Simulation summary

- TaNbSe5 (I4mm): PBE density 3.952 g/cm³, mean distance to the nearest neighbour 2.451 Å, lattice constant a 6.842 Å, lattice constant c 12.00 Å, mean distance from the Se site to its 2 nearest neighbours 2.474 Å
- cubic K2WTlF6 (Fm-3m): PBEsol density 4.863 g/cm³, mean distance to the nearest neighbour 2.328 Å, lattice constant a 9.255 Å, mean distance from the K site to its 12 nearest neighbours 3.286 Å
- 2H-tantalum(IV) sulfide (P63/mmc): PBE+D3(BJ) density 7.161 g/cm³, mean distance to the nearest neighbour 2.467 Å, lattice constant a 3.301 Å, lattice constant c 12.04 Å, mean distance from the S site to its 3 nearest neighbours 2.467 Å [lab value: density 6.86 g/cm³ (hexagonal), a = 3.31, c = 12.1 Å (2H, powder, X-ray diffraction)]
- monoclinic ScYO3 (C2/m): PBEsol density 4.526 g/cm³, mean distance to the nearest neighbour 2.086 Å, lattice constant a 12.06 Å, lattice constant b 3.280 Å, lattice constant c 6.991 Å, β of the conventional cell 105.2 ° [lab value: ScYO3 (perovskite, Pnma): density 4.931 g/cm³ (from unit-cell volume)]
- In3AlP4 (I212121): PBEsol density 4.292 g/cm³, mean distance to the nearest neighbour 2.458 Å, lattice constant a 5.766 Å, lattice constant b 5.769 Å, lattice constant c 23.04 Å
- cubic HfZr3C4 (Pm-3m), -1.2% biaxial strain in the (110) plane: PBEsol density 8.389 g/cm³, mean distance to the nearest neighbour 2.299 Å, shortest distance from C to its first shell of neighbours 2.299 Å, longest distance from C to its first shell of neighbours 2.321 Å, strain normal to the (110) plane 0.656 %
- Nb2PtNiSi2 (P21/m): PBEsol density 9.743 g/cm³, mean distance to the nearest neighbour 2.411 Å, lattice constant a 6.301 Å, lattice constant b 3.737 Å, lattice constant c 7.179 Å, β of the conventional cell 91.71 °
- tetragonal Cd4Sb2O (I4/mmm): PBEsol density 7.532 g/cm³, mean distance to the nearest neighbour 2.460 Å, lattice constant a 4.695 Å, lattice constant c 14.19 Å, mean distance from the Cd site to its first shell of neighbours 2.338 Å